Calculated properties

* AgFe4F14 (C2/c): HSE HSE06 mean altermagnetic band splitting 0.014 eV